Computed values

CrHg3 [I4/mmm, tetragonal]
functional: WC
remark: not the ground state; doubtful: it includes the strain energy of another functional's geometry
ΔE_f: 0.1 eV atom⁻¹

ZrPdAuIn [F-43m]
functional: TM
ΔE_f: -0.6 eV atom⁻¹

NiTiO3 [R32], R32 order with 88% unlike pairs
functional: DFT-r2SCAN
remark: not the ground state
ΔE_f: -2.5 eV atom⁻¹
measured: NiTiO3 (trigonal): formation enthalpy -1202.1 kJ/mol, or -2.4918 eV/atom (298 K)

Mg2Co2Si3 [C2/m, monoclinic]
functional: RPA@r2SCAN
ΔE_f: -0.3 eV atom⁻¹